Simulation summary

Task: estimate the r2SCAN+rVV10 result for K3TaTe2Se2 (Fmm2).
Answer: net spin moment 0.00 μB per atom

Task: estimate the r2SCAN result for Rb2ScInO4 (P2/m).
Answer: net spin moment 0.00 μB per atom

Q: What does r2SCAN, from the optical spectrum give for PdCdSb (F-43m)?
A: The plasma frequency of the Drude term is 6.29 eV.

Q: What does r2SCAN with independent particles and HSE06's gap give for Ba3Ge2O4Te3 (R3m)?
A: The ε∞ (IPA) is 4.92, the polarization-dependent absorption edge shift is 0.18 eV, the theoretical maximum solar cell efficiency for a film 500 nm thick is 5.1 % and the α(589 nm) is 0.00 per μm.

Q: What does r2SCAN give for Na2Ca(CO3)2 (P1)?
A: The electronic dielectric constant is 2.41, the lowest optical phonon frequency is 64 cm⁻¹, the top of the phonon spectrum at Γ with the LO–TO correction applied is 1588 cm⁻¹ and the polar coupling factor 1/ε(∞) − 1/ε(0) is 0.287.

Task: estimate the HSE06 result for KHoTi2O6 (Pmn21) (remark: 4f levels left out).
Answer: computed band-gap energy 3.90 eV

Task: estimate the r2SCAN result for CaSc2O4 (Pnma).
Answer: computed band-gap energy 4.03 eV

Task: estimate the r2SCAN result for Zr2TcRhSb2 (P-4m2).
Answer: net spin moment 0.00 μB per atom